Ag2Fe2TiSe6 (#162) by r²SCAN => mean density of states in a window of roughly ±0.4 eV centred on EF 0.726 states/eV per atom, spin polarization P close to the Fermi level -14.62 %, max. atomic spin moment ms 2.674 Bohr magnetons
K3LuH2F4 (#12) by HSE06 => volume per atom 19.4 Å³/atom
TiTa2Mo6 (#162) by SevenNet-0 (machine-learned potential) => formation enthalpy -0.23 eV/atom
Mn3AuN (#115) by LDA => mean density of states in a window of roughly ±0.4 eV centred on EF 0.958 states/eV per atom, max. atomic spin moment ms 3.087 Bohr magnetons
Sc5Sb (#65) by optB88-vdW (remark: doubtful: it includes the strain energy of another functional's geometry) => formation enthalpy -0.33 eV/atom
MnAg8Cu2 (C2/m) by PET-OMat-S (machine-learned potential) (remark: without LO-TO splitting) => highest optical phonon frequency at Γ 174 1/cm
SrPbLa2CoTe2O12 (R3), on the lattice of BaSrLa2CoTe2O12 by HSE06 => calculated band-gap energy 3.77 eV
Sr3CoZnO6 (R-3c), spins ferromagnetic by r²SCAN => magnetic moment per atom 0.09 μ_B/atom
PdAu2 (Cmcm) by r²SCAN => volume per atom 16.6 Å³/atom
C2N2Te3 (#62), (100) biaxial strain, ε = +3.6% by r²SCAN+D3(BJ) => total energy per atom referenced to zero strain 3.978 meV per atom, avg. in-plane stress (+ = tension) 0.648 GPa
Nb7Pt (#166) by SevenNet-l3i5 (machine-learned potential) => elastic tensor component C44 27.39 GPa, Hill-averaged Poisson ratio 0.440, longitudinal wave velocity of the polycrystalline aggregate 4.733 km/s, polycrystalline transverse sound velocity 1.555 km/s, ΘD (elastic) 200.6 K
SrMg6Al2 (#123), (001) biaxial strain, ε = -0.75% by vdW-DF-cx => total energy per atom referenced to zero strain 0.479 meV per atom, avg. in-plane stress (+ = tension) -0.479 GPa